Simulation summary

Crystal	Symmetry	Theory	Remark	Result
NbAuZnAl	Pmmm	r2SCAN	-	single-crystal elastic constant C44 82.6 GPa; single-crystal elastic constant C55 87.5 GPa; single-crystal elastic constant C66 84.9 GPa
CsNpNbO6	Imma	r2SCAN+U	-	number of electrons in occupied 5p states per Cs atom 6.0; centroid of the occupied Cs 5p PDOS (E$_{VBM}$ = 0) -6.48 eV; number of electrons in occupied 6d states per Np atom 1.6; centroid of the occupied Np 6d PDOS (E$_{VBM}$ = 0) -3.24 eV; number of electrons in occupied 5f states per Np atom 3.5; centroid of the occupied Np 5f PDOS (E$_{VBM}$ = 0) -1.46 eV
Mg$_{2}$Pt$_{5}$In	Pbam	r2SCAN	-	density of states at the Fermi level 0.36 per eV per atom
RbGeON	Pca2$_{1}$	r2SCAN	-	theoretical energy band gap 3.32 eV
ZrV$_{2}$B$_{2}$	I4/mmm	r2SCAN	metallic, and in good metals electrons carry most of the heat	electron thermal conductivity k$_{e}$ at 300 K (WF law) 62 W/mK; B/G 1.61; longitudinal elastic wave velocity (v$_{l}$) 8.05 km/s; shear-wave speed c$_{s}$ 4.70 km/s; v$_{m}$ 5.21 km/s; T$_{D}$ 684 K; minimum lattice thermal conductivity 1.9 W/mK
Ca$_{3}$Pt$_{4}$Ga$_{2}$	C2/m	r2SCAN	-	3d-projected local density of states at the Fermi level per eV per calcium atom 0.21; 5d-projected local density of states at the Fermi level per eV per platinum atom 0.21; 4s-projected local density of states at the Fermi level per eV per gallium atom 0.076; 4p-projected local density of states at the Fermi level per eV per gallium atom 0.66
Sr$_{2}$Ag$_{3}$GaGe$_{4}$	P$\bar{4}$m2	r2SCAN	-	ρλ along the worst axis 68.1 ×10⁻¹⁶ Ω m²
half-Heusler DyNiBi	-	r2SCAN shifted to the HSE06 gap	4f levels left out	static index of refraction (electronic only) 4.22; optical permittivity ε$_{opt}$ 17.8; index of refraction at 589 nm 4.79; E$_{onset}$ (direct absorption, α = 1/μm) 1.17 eV; theoretical E$_{onset}$ − E$_{g}$ 0.86 eV; E$_{onset}$ (direct absorption, α = 10/μm) 1.41 eV
Ti$_{6}$BSe$_{2}$	P$\bar{6}$2m	r2SCAN	-	single-crystal elastic constant C11 262 GPa; single-crystal elastic constant C12 121 GPa; single-crystal elastic constant C13 80.6 GPa; single-crystal elastic constant C33 276 GPa; single-crystal elastic constant C44 97.1 GPa
KIn$_{2}$NpI$_{6}$	R3	r2SCAN+U	-	first-neighbor distance r(Np–I) 3.12 Å; first-neighbor distance r(In–I) 3.43 Å; first-neighbor distance r(K–I) 3.47 Å
C$_{17}$H$_{14}$O$_{7}$	P$\bar{1}$	r2SCAN+rVV10 shifted to the HSE06 gap	-	principal refractive index at 589 nm (axis inclined 45° to c) 1.52; refractive index at 589 nm nearly normal to the ac plane 2.06; real part of the refractive index at 589 nm with the electric field 31° off the a axis 2.52
RbKCoCl4	P21/m	r2SCAN+U+rVV10 shifted to the HSE06 gap	-	E$_{onset}$ (direct absorption, α = 1/μm) 4.73 eV; theoretical E$_{onset}$ − E$_{g}$ 0.04 eV; E$_{onset}$ (direct absorption, α = 10/μm) 4.88 eV; direct optical absorption coefficient α at λ = 589 nm 0.00 per μm; ideal solar cell efficiency for a 0.5 μm thick absorber with direct absorption only 0.0 %